DFT results

According to r2SCAN+rVV10, In2Te3 [R-3m] has a density of states N(E) averaged over approximately E<sub>F</sub> ± 0.2 eV of 0.222 states/eV per atom.

According to r2SCAN meta-GGA, the (001) surface of NiAl2 [Immm] (4.0 Å film) has a density of states N(E) averaged over approximately E<sub>F</sub> ± 0.2 eV of 0.701 states/eV per atom.